First-principles data

formula; space group; system; functional; remark; result
clean InP(001)-2×4 with mixed dimers; -; reaction Sb2(g) → Sb2* (adsorption of a growth species), periodic cell with a 2.77 nm² cross section; r²SCAN+rVV10; "not checked against measurements; a bond of the slab itself opens"; adsorption energy (negative if bound) -3.49 eV
Si3H8(ads) → SiH3SiH2SiH2(ads) + H(ads) on MoSi2(112) (tetragonal, Si termination, Br precoverage 6.5 nm⁻²); -; simulation cell of 1.24 nm² in the surface plane; harmonic transition-state theory on optB88-vdW//rev-vdW-DF2; "the same calculation in rev-vdW-DF2 missed its lab check on clean surfaces' barriers; the surface itself rearranges; the layer has a lower arrangement that the search missed; the layer rearranges into a higher form than its reference, and a lower one may exist"; "log10 of the forward rate constant in s⁻¹ (200 °C) -0.2; log10 of the forward rate constant in s⁻¹ (300 °C) 1.8; log10 of the forward rate constant in s⁻¹ (400 °C) 3.2"
amorphous InGaO_x (In/Ga = 1/1); -; "O atom (bonded to 3 In; 3.29 Å from the defect) at an O vacancy holding two H (charge +2; as one H on metal and a hydroxyl; the missing O was bonded to 3 In and 1 Ga; nearest metals In at 2.0 Å, In at 2.2 Å, Ga at 2.4 Å, In at 2.8 Å and In at 3.8 Å)"; r2SCAN meta-GGA; "such values missed their lab check; a learned potential made the glass"; "quadrupole coupling C_Q of ¹⁷O 5.02 MHz; field-gradient asymmetry η 0.44"
bare SnO2(110) in the rutile structure; -; ordered monolayer of the phosphonic acid C6H7O3P (R-PO(OH)2 → RPO3H* + H*, R = phenyl, H* on a surface anion); BEEF-vdW on rev-vdW-DF2 geometries; "not checked against measurements; sensitive to the slab's thickness; a small difference, which magnifies errors; at one density or more, a proton has passed between the heads, so the equation gives their average form; at one density or more, protons moved, so the layer isn't quite the equation's product"; reaction energy per added molecule (on going from 2.33 to 3.11 per nm², negative if favourable) -1.9 eV
AlN(10-10) fully terminated with F on the top Al atoms and H on the top N atoms, one per atom; -; recoil ejection of Al from the surface, Al sitting 2.45 Å below the top atom, 4-fold coordinated to substrate N, kicked straight out along the normal, lateral cell area 0.93 nm², 0 K; r²SCAN molecular dynamics; "not checked against measurements; it probably comes clear as an ion, and the cost of making it neutral is counted; it probably has to squeeze past another atom; a weaker kick sends it skimming sideways, and might free it in the end; from the kinematics of one elastic head-on hit from behind, so not a sputtering threshold"; "minimum He ion energy to give the threshold recoil 50.6 eV; minimum Ne ion energy to give the threshold recoil 23.2 eV; minimum Ar ion energy to give the threshold recoil 23.6 eV; minimum Kr ion energy to give the threshold recoil 30.9 eV; minimum Xe ion energy to give the threshold recoil 40.2 eV; minimum electron energy to give the threshold recoil 229 keV"
clean hexagonal La2O3(0001); -; "surface O atom (bonded to 3 La, and to Hf of the adsorbate; 0.4 Å above the adsorbate-free surface's top heavy atom) beside intact adsorbed HfCl4, surface concentration Γ = 0.83 nm⁻²"; HSE06 ΔSCF on r²SCAN+rVV10 geometries; "its lab check passed, but had no case like this; a little less sure, as it converged slowly"; core-level O 1s binding energy (from the vacuum level of the adsorbate-free surface, calibrated to one measured line) 535.15 eV
monoclinic IGZO (InGaZnO4); P2/m; (Si(Ga) + Va(In)) complex, ordered-cation cell, In site, coordination number 6 (O), d_avg = 2.19 Å, M = 2 μB (q = +2), M = 1 μB (q = +1); r2SCAN meta-GGA; "the same atoms are lower as another defect; one vibration describes it poorly; from an extrapolated curve; such barriers missed their lab check, and real ones can be far lower"; "Marcus capture barrier (electron capture at charge +2) 0.03 eV; classical capture barrier from the configuration-coordinate curves (hole capture at charge +1) 0.34 eV; Marcus capture barrier (hole capture at charge +1) 0.25 eV"
WN; Pm-3m; interstitial O, most stable site, O takes a site of N and pushes that atom out, O next to 4 W, host N displaced off the lattice sites, O taken from O2 gas; r²SCAN+rVV10 on rescaled r²SCAN geometries; "not checked against measurements; the lowest interstitial has a host atom off its site, which may take a high barrier to reach; in the undisturbed crystal it would dissolve less, bind to vacancies much more strongly and perhaps move faster"; "solution energy (without zero-point energy) -2.27 eV; solution energy (with zero-point energy from r2SCAN) -2.24 eV"
ZrO2 (polar orthorhombic Pca2₁) doped with La on 6.25% of the cation sublattice and charge-balanced by vacancies on 1.56% of O sites; -; -3% biaxial strain relative to the polar phase's (111) plane, lowest-energy orientation for this phase, one Zr30La2O63 SQS cell; r²SCAN+rVV10; -; "mean Bader charge of La 2.14 e; mean Bader charge of Zr 2.68 e; mean Bader charge of O -1.34 e"
slab of Ge(111) whose top-layer atoms are each capped with one H; -; etch step (*Ge)GeH2F → *GeF + GeH2(g) (GeH2 leaving), periodic slab with a lateral area of 1.25 nm²; r²SCAN+rVV10; "its k-points omit Γ, so the gap may be too wide; the saddle covers only part of the step"; calculated gap of the thin slab with its surface states (at the transition state) 1.43 eV
magnesium-doped zinc blende ZnS, 16.7 at.% on the cation sublattice; -; zero pressure, one Zn40Mg8S48 SQS; r²SCAN+rVV10; not checked against measurements; lattice constant a 5.415 Å
the reaction AlH2F* → AlH2* + F* on Al-terminated Ni2Al3(10-11); -; -; r²SCAN+rVV10//rev-vdW-DF2; the same calculation in rev-vdW-DF2 missed its lab check; "activation barrier from the adsorbed reactant 0.37 eV; energy of the transition state relative to the gas-phase reactant -2.15 eV"
C-type yttrium oxide; -; (Al(Y) + Hf(Y)) complex, ground-state configuration in each charge state; r2SCAN meta-GGA; not checked against measurements; "relaxation volume (charge -1, Fermi level at the valence band top) -1.4 Å³; relaxation volume (charge -1, Fermi level at the conduction band bottom) -5.7 Å³; slope of the formation energy with tensile biaxial strain in the (001) plane (charge -1, Fermi level at the valence band top, minimum over orientations) -35 meV/%; slope of the formation energy with tensile biaxial strain in the (001) plane (charge -1, Fermi level at the valence band top, maximum over orientations) 61 meV/%; slope of the formation energy with tensile strain under uniaxial stress along [110] (charge -1, Fermi level at the valence band top, minimum over orientations) -41 meV/%; slope of the formation energy with tensile strain under uniaxial stress along [110] (charge -1, Fermi level at the valence band top, maximum over orientations) 77 meV/%"
gallium nitride (GaN); -; (In(Ga) + Li(Ga)) complex, charge 0, spin 1, about C1 symmetry, nucleus: Ga with 4 N at 1.92 to 1.95 Å, 1.95 Å from the atom with the most spin; r²SCAN on HSE06 geometries; -; "quadrupole coupling eQVzz/h of ⁶⁹Ga 11.3 MHz; net spin on the atom (in its Voronoi cell) -0.006 electrons"
Sb at the Cu/TiN coincidence phase boundary with (111) planes facing each other and Ti-terminated TiN; -; areal solute density 1/0.66 nm⁻², commensurate 4:3 surface cells, θ = 30°, ε(TiN) = -2.4%, -2.4%; r2SCAN meta-GGA; "this method missed its lab check; an idealized interface, with no sites tried inside the TiN; the conductor would break within itself first"; "Rice-Wang change in the work of separation per solute atom (negative if embrittling) (solute on the TiN fracture surface) -2.12 eV; change in the work of separation per area (solute on the TiN fracture surface) -0.51 J/m²"
amorphous mixed oxide of indium, gallium and zinc in the atomic proportions 2:3:1; -; "O atom (bonded to 1 In, 1 Ga and 1 Zn; 3.51 Å from the defect) at interstitial H (charge -1; as H on metal; nearest metals Ga at 1.7 Å, Zn at 1.8 Å, Ga at 2.7 Å, Ga at 3.1 Å and In at 3.2 Å)"; r2SCAN meta-GGA; "such values missed their lab check; a learned potential made the glass; usually not the lowest form at this charge"; "quadrupole coupling C_Q of ¹⁷O 6.26 MHz; field-gradient asymmetry η 0.51"